{"compound": "intermetallic NiAl", "space_group": "Pm-3m", "system": "randomly distributed W_Al substitutional defects, 12% of Al sites, equivalent to 6.1 per 100 total lattice sites", "method": "r2SCAN on PBEsol geometries", "approx. Ni share of PDOS(EF) [%]": 78, "approx. Al share of PDOS(EF) [%]": 5, "approx. W share of PDOS(EF) [%]": 17}
{"compound": "cobalt silicide (CoSi₂)", "space_group": "Fm-3m", "system": "randomly distributed Al_Si substitutional defects, 9% of Si sites, equivalent to 5.8 per 100 total lattice sites", "method": "r2SCAN on PBEsol geometries", "approx. Co share of PDOS(EF) [%]": 78, "approx. Si share of PDOS(EF) [%]": 20, "approx. Al share of PDOS(EF) [%]": 2}
{"compound": "nickel silicide (NiSi)", "space_group": "Pnma", "system": "randomly distributed Al_Si substitutional defects, 6% of Si sites, equivalent to 3.1 per 100 total lattice sites", "method": "r2SCAN on PBEsol geometries", "approx. Ni share of PDOS(EF) [%]": 82, "approx. Si share of PDOS(EF) [%]": 18, "approx. Al share of PDOS(EF) [%]": 1}
{"compound": "Ir", "space_group": "Fm-3m", "system": "randomly distributed Ga_Ir substitutional defects, 12.0 for every 100 atomic sites of the perfect crystal", "method": "r2SCAN on PBEsol geometries", "approx. Ir share of PDOS(EF) [%]": 98, "approx. Ga share of PDOS(EF) [%]": 2}